Simulation summary

When a single Mo adatom at an A step (with a square microfacet) of Al(111) is calculated with transition-state theory on PBEsol with r²SCAN+rVV10's prefactor (remark: the same calculation in r2SCAN+rVV10 missed its lab check on barriers; a lower site may have been missed; the adatom is metastable, as it's lower once it enters or rearranges the surface), the rate per path of descending the step by a hop (25 °C) is 2.2e-11 s⁻¹, the rate per path of descending the step by a hop (100 °C) is 1.1e-06 s⁻¹, the rate per path of descending the step by a hop (250 °C) is 0.26 s⁻¹ and the rate per path of descending the step by a hop (400 °C) is 250 s⁻¹.
When bond scission in Ni(PF3)4* to give Ni(PF3)3* and PF3* on NiSi(010) with a mixed Ni–Si termination (axis convention b < a < c) is calculated with rev-vdW-DF2 (remark: this method missed its lab check; the surface itself rearranges; only an estimate, as no saddle converged), the activation barrier from the adsorbed reactant is 1.40 eV and the energy of the transition state relative to the gas-phase reactant is 0.94 eV.
We ran optB88-vdW//rev-vdW-DF2 on the reaction MoOCl4(g) + 4/7 (CH3)2NNH2(g) → Mo(s) + 4/7 HCN(g) + 4/7 CO(g) + 2/7 N2(g) + 3/14 O2(g) + 4 HCl(g) (remark: this method missed its lab check, putting depositions too far uphill) and found that its electronic reaction energy is 3.96 eV, its reaction free energy with each gas at 1 bar (200 °C) is 0.73 eV, its reaction free energy with each gas at 1 bar (300 °C) is 0.16 eV and its reaction free energy with each gas at 1 bar (400 °C) is -0.41 eV.
When Sc- and P-codoped o-HfO2 (Pca2₁), Sc at 3.12% and P at 3.12% of the cation sublattice (unstressed, disorder represented by a single Hf30ScPO64 quasirandom cell) is calculated with r²SCAN+rVV10 (remark: not checked against measurements), the lattice constant a is 5.238 Å, the lattice constant b is 5.017 Å and the lattice constant c is 5.051 Å.
We ran HSE06 ΔSCF on r²SCAN+rVV10 geometries on a surface Hf atom (bonded to 7 O, and to F of the adsorbate; 2.4 Å below the adsorbate-free surface's top heavy atom) beside reacted F2 (split into 2 × F (on Hf)) on hydroxylated monoclinic HfO2(-111), with 2.3 terminal OH, 2.3 bridging OH and 2.3 H2O per nm² (coverage 0.76 per nm²) (remark: its lab check passed, but had no case like this; other products may be lower; less sure for a transition metal in a compound) and found that its core-level Hf 4f7/2 binding-energy shift (relative to the substrate's own line) is 0.31 eV.
We ran CCSD(T)//ωB97X-D3(BJ) on the gas-phase ion-pair formation e⁻ + Al(CH2Ph)Cl2 → Al(CH2Ph)Cl⁺ (rearranged) + Cl⁻ + e⁻ (remark: not checked against measurements) and found that its thermochemical threshold energy at 0 K is 7.99 eV.
We ran r²SCAN on HSE06 geometries on carbon on the phosphorus site adjacent to cadmium on the indium site in cubic InP (F-43m) (charge -1, spin 1/2, about C3v symmetry, nucleus: C with 3 In at 2.23 Å, part of the defect and with the most spin) (remark: in a test radical the isotropic part was over 25% off the all-electron value) and found that its isotropic ¹³C hyperfine coupling a is 139 MHz and its axial ¹³C hyperfine coupling b (A∥ = a + 2b) is 53.0 MHz.
When scandium on the hafnium site in zircon-type HfSiO4 (charge 0, spin 1/2, about C1 symmetry, nucleus: O with 1 Si at 1.61 Å and 2 Hf at 2.12 to 2.26 Å, 2.63 Å from the atom with the most spin) is calculated with DD-PBE0 on HSE06 geometries (remark: a lower, rearranged state exists), the isotropic ¹⁷O hyperfine coupling a is -2.14 MHz, the axial ¹⁷O hyperfine coupling b (A∥ = a + 2b) is -6.81 MHz, the quadrupole coupling eQVzz/h of ¹⁷O is -2.50 MHz and the net spin on the atom (in its Voronoi cell) is 0.036 electrons.